Calculated properties

When the (110) surface of FeCoNi4 in Pmm2 (6.0 Å film) is calculated with GGA-PBEsol (remark: doubtful), the spin polarization near the Fermi level is -68.53 %.
When a Ta7Rh6(10-11) slab in R-3m, rhombohedral (13.3-Å-thick slab) is calculated with HSE06 hybrid DFT, the calculated energy band gap is 0.00 eV.
When SrPd4Bi2 in I4/mcm, tetragonal is calculated with r2SCAN+D3(BJ)-ATM+SOC, the electronic density of states near the Fermi level (within about 0.4 eV) is 0.497 states/eV per atom.
When a thin (001)-oriented layer of TaPt2 (ca. 10 Å thick, outermost platinum exchanged for silver) is calculated with optB86b-vdW, the electronic density of states near the Fermi level (within about 0.2 eV) is 0.743 states/eV per atom.
We ran HSEsol on an InGaAs2(110) slab in I-42d, tetragonal (10.4-Å-thick slab) and found that its electron affinity χ is 3.93 eV.
When the (110) surface of LaSO in Cmce (5.4 Å film) is calculated with HSE06@PBE, the electron affinity χ is 1.42 eV.
We ran PBEsol+DMFT on a neutral Ta vacancy in TaMo2CN2 in P-6m2 (24-atom cell) and found that its long-time d-shell moment in the paramagnet (maximum over sites) is 0.075 μB and its highest instantaneous on-site magnetic moment of the d electrons is 1.704 μB.
We ran GGA-PBEsol on the (100) surface of Ag8Sb in I4/mmm (13.0 Å film) and found that its calculated energy band gap is 0.00 eV.
When a neutral Al-on-Ga antisite in Pd4GaAl3 in R3 (32-atom cell) is calculated with r2SCAN meta-GGA, the electronic density of states near the Fermi level (within about 0.4 eV) is 0.262 states/eV per atom.
When the neutral point defect H_{i} in SrNiSi2 in R3m, rhombohedral (32-atom simulation cell, with respect to the elemental phases) is calculated with GGA-PBEsol, the formation energy is -0.38 eV.
When Li2IrCl6 in R-3, rhombohedral is calculated with HSE06 hybrid DFT, the magnetic moment per atom is 0.11 Bohr magnetons per atom.
When a PtAu4Ag(110) slab in Cmc21, orthorhombic (8.4-Å-thick slab) is calculated with GGA-PBEsol, the γ_surf is 1.30 J/m².
We ran GGA-PBEsol on a SrIrGaO6(11-20) slab in P312, trigonal (5.1-Å-thick slab) and found that its electron affinity χ is 5.26 eV.
When the point defect Co_{Ni} (site 2 of 4) in Ni9Si2Sb in P4/mmm, tetragonal (11.1% Co-doped) is calculated with DFT-LDA, the electronic density of states near the Fermi level (within about 0.4 eV) is 0.715 states/eV per atom.
When a CrMnRuSb(110) slab in F-43m, cubic (4.3-Å-thick slab) is calculated with GGA-PBEsol (remark: doubtful: the cells may be in different spin or electronic states, so their differences needn't come from the stated change), the spin polarization near the Fermi level is 23.23 %.
We ran HSE06 hybrid DFT on a neutral vanadium antisite on the Mg site (site 2 of 3) in CaMg6VO8 in P4/mmm, tetragonal (32-site supercell) and found that its calculated largest energy gap near the Fermi level is 2.290 eV, its calculated electronic gap between occupied and empty levels is 2.290 eV, its net μ_spin per cell is 8.999 μB and its highest spin magnetic moment among all atomic sites is 2.638 μB.